DFT results

compound  symmetry  system  functional  remark  result
hafnium tungsten iridium oxide Hf2WIrO8  Cmm2  (010)-oriented surface, 10.2 Å film  DFT-r2SCAN  -  theoretical band gap 0.00 eV
tetragonal germanium monophosphide  -  neutral vacancy on the Ge sublattice, 32-atom cell, Ge-rich  WC  doubtful: it includes the strain energy of another functional's geometry  formation energy 1.59 eV
tungsten molybdenum vanadium selenide W2MoVSe8  Pmm2  neutral vacancy on the Se sublattice (site 4 of 4), 24-atom cell, from the pure elements  DFT-r2SCAN  doubtful: it includes the strain energy of another functional's geometry  formation energy 2.24 eV
PtPdSi2  Pmc21  (010) surface, 18.0 Å film  DFT (LDA)  -  work function 4.87 eV
HfTa2N  P4/nmm  Sn substituting for Hf, 1 in 8  DFT (LDA)  -  density of states within about 0.4 eV of the Fermi level 0.699 states/eV per atom
Co-Rh-Cu-Al compound Co3RhCu4Al8  Imm2  -  PET-OMat-S (machine-learned potential)  -  bulk modulus 144 GPa
Mn-Co-Ni compound MnCo10Ni  Pmm2  -  MEAM (force field)  -  volume 11.1 Å³ per atom
Cd3Zn3S4Se2  C2  (100)-oriented surface, 6.0 Å film  HSE12  -  electron affinity 3.40 eV